First-principles data

Within GGA-PBEsol, KCN (space group Pmmn, No. 59) is found to have a cell volume per atom of 22 Å3/atom.

Within GGA-PBEsol, BeS (space group P42/mnm) (-0.5% uniaxial strain along [001]) is found to have a cell volume per atom of 15 Å3/atom.

LiAgS (space group F-43m, No. 216) was studied in HSE, where its calculated band-gap energy equals 1.6 eV.

CsBr (space group P6_3/mmc, No. 194) (P63/mmc symmetry prior to optimization) was studied in SCAN+rVV10, where its ΔE relative to the CsCl-type structure equals 47.87 meV per atom.